First-principles data

At the derived from the RPA on formation and cohesion (on PBEsol's orbitals) level, Li2CeN2 in P-3m1 shows a formation energy per N atom by the RPA of -2.64 eV.

At the derived from the RPA on formation and cohesion (on PBEsol's orbitals) level, La3V2N6 in #139 shows a formation energy per N atom by the RPA of -2.35 eV.

According to derived from the RPA on formation and cohesion (on PBEsol's orbitals), Li2CaMgN2 in #11 has a formation energy per N atom by the RPA of -2.05 eV.

According to derived from the RPA on formation and cohesion (on PBEsol's orbitals), Be2PN3 in #36 has a formation energy per N atom by the RPA of -2.15 eV.

At the derived from the RPA on formation and cohesion (on PBEsol's orbitals) level, SrGeN2 in #122 shows a formation energy per N atom by the RPA of -1.28 eV.

At the derived from the RPA on formation and cohesion (on PBEsol's orbitals) level, KSi2N3 in #36 shows a formation energy per N atom by the RPA of -2.01 eV.

According to derived from the RPA on formation and cohesion (on PBEsol's orbitals), Li5Ca3MnN6 in #157 has a formation energy per N atom by the RPA of -1.57 eV.